At the rev-vdW-DF2 level, the surface reaction SiH$_{3}$Cl(a) → SiH$_{3}$(a) + Cl(a) on the Si termination of tetragonal WSi$_{2}$(112) in the presence of 8.0 preadsorbed Cl atoms per nm² (slab cell with a surface area of 1.24 nm²) (remark: the layer has a lower arrangement that the search missed; the surface itself rearranges; may include a further rebuilding of the surface) shows a length of the breaking Si-Cl bond in the transition state of 2.63 Å, a ν‡ (magnitude of the imaginary frequency, fixed slab) of 178 cm-1, a net Bader charge of the adsorbate at the transition state of -0.25 e and a zero-point energy contribution to the forward activation barrier of -0.01 eV.
According to rev-vdW-DF2, bond cleavage in adsorbed SiClF yielding SiF* + Cl* on the Mo/Si termination of tetragonal MoSi$_{2}$(110) has a length of the breaking Si-Cl bond in the transition state of 2.79 Å, a ν‡ (magnitude of the imaginary frequency, fixed slab) of 105 cm-1, a net Bader charge of the adsorbate at the transition state of -0.75 e and a zero-point energy contribution to the forward activation barrier of -0.02 eV.
At the rev-vdW-DF2 level, cleavage of SiH$_{2}$Cl$_{2}$* into SiH$_{2}$Cl* + Cl* on a CoSi$_{2}$(111) slab terminated by Si and pre-covered by 1.3 diisopropylacetamidinate per nm² (1.49 nm² cell, iPr-amd: N,N'-diisopropylacetamidinate) shows a length of the breaking Si-Cl bond in the transition state of 2.18 Å, a ν‡ (magnitude of the imaginary frequency, fixed slab) of 155 cm-1, a net Bader charge of the adsorbate at the transition state of -0.43 e and a zero-point energy contribution to the forward activation barrier of -0.03 eV.